Simulation summary

At the r2SCAN+rVV10//rev-vdW-DF2 level, adsorbed layer of H atoms on Si-terminated C54-TiSi2(111) (surface cell area 1.36 nm²) (remark: not checked against measurements; the surface itself rearranges) shows an average formation energy per adsorbate with respect to H2 gas, 13.2 adsorbates/nm² of -0.22 eV, an average formation energy per adsorbate with respect to H2 gas, 13.9 adsorbates/nm² of -0.22 eV, an average formation energy per adsorbate with respect to H2 gas, 17.6 adsorbates/nm² of -0.20 eV, an average formation energy per adsorbate with respect to H2 gas, 22.0 adsorbates/nm² of -0.20 eV and an average formation energy per adsorbate with respect to H2 gas, 23.5 adsorbates/nm² of -0.18 eV.
According to rev-vdW-DF2, an atomic F adlayer on the Mo/Si-terminated (110) surface of tetragonal MoSi2 (surface cell area 1.25 nm²) (remark: not checked against measurements) has an average formation energy per adsorbate with respect to F2 gas, 0.8 adsorbates/nm² of -3.72 eV, an average formation energy per adsorbate with respect to F2 gas, 2.4 adsorbates/nm² of -3.69 eV, an average formation energy per adsorbate with respect to F2 gas, 5.6 adsorbates/nm² of -3.63 eV, an average formation energy per adsorbate with respect to F2 gas, 8.0 adsorbates/nm² of -3.58 eV and an average formation energy per adsorbate with respect to F2 gas, 15.2 adsorbates/nm² of -3.26 eV.
At the optB88-vdW//rev-vdW-DF2 level, CH3O(ads) on Ru(10-15) (surface cell area 1.35 nm²) shows an average formation energy ΔE_form per adsorbed species at 10.3 adsorbates/nm², with gaseous CH4, H2O and H2 as references of 0.61 eV and an average formation energy ΔE_form per adsorbed species at 11.1 adsorbates/nm², with gaseous CH4, H2O and H2 as references of 0.76 eV.
According to r2SCAN+rVV10//rev-vdW-DF2, SiCl(ads) on Mo(110) (surface cell area 1.12 nm²) (remark: the surface itself rearranges; at best metastable in rev-vdW-DF2; a forced packing, past saturation) has an average formation energy ΔE_form per adsorbed species at 14.3 adsorbates/nm², with gaseous SiH4, HCl and H2 as references of -0.79 eV.